compound  system  theory  remark  result
N on O's site near the interface of amorphous HfO2 on amorphous InGaZn4O7  0.2 Å into the amorphous InGaZn4O7 from interface 2, at a site bonded to 2 Hf + 1 Zn  HSE06  one site in one model; this method missed its lab check  effective Hubbard correlation energy U of the defect at charge +1 0.41 eV; effective Hubbard correlation energy U of the defect at charge 0 0.15 eV
interstitial H near the Si(001)/Si2N2O interface  depth 1.0 Å in Si (interface 1), bonded to 1 Si in charge state +1 and to 1 Si in charge state -1  HSE06  one site in one model; includes a wider rearrangement of the stack; its depth differs with its charge; this method missed its lab check  effective Hubbard correlation energy U of the defect at charge 0 -2.38 eV
oxygen vacancy (V_O) close to the interface between amorphous Y2O3 and amorphous SiO2  distance to interface 1 = 3.7 Å, in a-Y2O3, Y coordination number 3  r2SCAN  one site in one model; a lower structure may be missing; the same calculation in HSE06 missed its lab check  effective Hubbard correlation energy U of the defect at charge +1 0.30 eV
interstitial H near the interfaces of ZrO2 on an interfacial SiO2 layer on Si(001)  0.7 Å into amorphous SiO2 from interface 2, the first SiO2/ZrO2 interface, bonded to 1 O at charge +1 and to 2 Zr at charge -1  TASK  one site in one model; the H stays a proton, with its electrons on the stack's own atoms; its depth differs with its charge; the same calculation in HSE06 missed its lab check  effective Hubbard correlation energy U of the defect at charge 0 -2.12 eV
aluminum vacancy near the interface of (0001)-oriented Al0.25Ga0.75N with Al2O3  in Al0.25Ga0.75N, 4.1 Å from interface 2 (Al0.25Ga0.75N (000-1), N face, against Al2O3), 4 N neighbours  r2SCAN  one site in one model; the defect moves or rebonds away from this site; a broken-symmetry spin state; the same calculation in HSE06 missed its lab check  effective Hubbard correlation energy U of the defect at charge +2 -0.43 eV; effective Hubbard correlation energy U of the defect at charge +1 0.15 eV
Zn-on-Hf substitutional defect near the amorphous HfO2/amorphous InGaZnO4 heterointerface  distance to interface 2 = 2.6 Å, in a-HfO2, O coordination number 6  r2SCAN  one site in one model; includes a wider rearrangement of the stack; involves a charge at which the stack's own anions bond to each other; not converged with the cell's size; the same calculation in HSE06 missed its lab check  effective Hubbard correlation energy U of the defect at charge 0 0.04 eV
hydrogen interstitial close to the amorphous HfO2/amorphous SiO2 interface  depth of 4.0 Å in amorphous HfO2 from interface 1, 1 O neighbor(s) in charge state +2, 3 Hf neighbor(s) in charge state -1  TASK  one site in one model; the H stays a proton, with its electrons on the stack's own atoms; its depth differs with its charge; the same calculation in HSE06 missed its lab check  effective Hubbard correlation energy U of the defect at charge 0 -3.61 eV
oxygen at an interstitial site near the junction of orthorhombic-phase Hf0.5Zr0.5O2(100) and amorphous SiO2  0.1 Å into the orthorhombic Hf0.5Zr0.5O2 from interface 1, bonded to 2 Hf + 1 Zr at charge +1, bonded to 1 Hf + 1 Si + 1 Zr at charge -2  HISS  one site in one model; the defect moves or rebonds away from this site; the same calculation in HSE06 missed its lab check  effective Hubbard correlation energy U of the defect at charge 0 0.97 eV; effective Hubbard correlation energy U of the defect at charge -1 -1.16 eV
nitrogen vacancy near the interface of (0001)-oriented GaN with HfO2  0.9 Å into the GaN from interface 2 (N-face (000-1) GaN against HfO2), site bonded to 3 Ga + 1 Hf  HSE06  one site in one model; this method missed its lab check  effective Hubbard correlation energy U of the defect at charge 0 -0.21 eV; effective Hubbard correlation energy U of the defect at charge -1 1.10 eV; effective Hubbard correlation energy U of the defect at charge -2 -0.38 eV
interstitial C near the SiO2/4H-SiC interfaces on both polar faces (model 3)  5.4 Å into 4H-SiC from interface 2, C face (000-1) of 4H-SiC against SiO2, bonded to 1 C + 2 Si at charge +2 and to 4 Si at charge -2  r2SCAN  one site in one model; the same calculation in HSE06 missed its lab check  effective Hubbard correlation energy U of the defect at charge +1 0.69 eV; effective Hubbard correlation energy U of the defect at charge 0 1.23 eV
molecular O2 interstitial defect in amorphous InGaO (In/Ga = 3/1)  averaged over sites neighbouring voids  DD-PBE0  a learned potential made the glass; not checked against measurements, and a related check on crystals missed  correlation energy U including structural relaxation 0.33 eV
N on O's site near the interface of SiO2 on the polar faces of GaN  2.6 Å into the amorphous SiO2 from interface 2, the N face, (000-1), of GaN against SiO2, at a site bonded to 2 Si  TASK  one site in one model; the same calculation in HSE06 missed its lab check  effective Hubbard correlation energy U of the defect at charge 0 1.04 eV